[r2SCAN molecular dynamics] bare Pt(111) slab, one impact of a neutral 6.8 eV Xe atom, incidence angle 30° from the surface normal, impact parameters 1.38 and 1.69 Å to two top-layer Pt atoms, slab at 0 K, depth measured from the topmost host atom, positive inward (remark: one trajectory, not a mean): gain in potential energy (at 376.7 fs) = 1.01 eV, gain in potential energy (at 418.7 fs) = 1.44 eV
[r2SCAN+rVV10] polar orthorhombic (Pca21) Hf0.5Zr0.5O2 with Ti on 6.25% of the cation sites, in-plane lattice fixed to the polar phase's (111) plane at -3% biaxial strain, most stable orientation of this phase, one Hf15Zr15Ti2O64 special quasirandom structure: effective coordination number of Ti = 6.3, mean bond length of Ti = 2.011 Å, effective coordination number of Hf = 6.8, mean bond length of Hf = 2.109 Å, effective coordination number of Zr = 6.7, mean bond length of Zr = 2.120 Å